Computed values

crystal	system	method	remark	initial-state O 1s core-level shift (CLS) from the mean O binding energy in the defect-free film [eV]	change in the atom's initial-state O 1s binding energy on introducing the defect [eV]
a-InGaZnO4 (cooling rate 3 K/ps)	O atom (bonded to 2 Ga and 1 Zn; 3.21 Å from the defect) at interstitial H (charge -1; as H on metal; nearest metals Ga at 1.6 Å, Zn at 1.8 Å, Zn at 2.5 Å, Ga at 2.6 Å and Zn at 2.7 Å)	r²SCAN	not checked against measurements; a learned potential made the glass; usually not the lowest form at this charge; without the cell's charged background, about 0.2 eV higher per unit of positive charge; with the core hole its sign may differ	-0.33	-0.15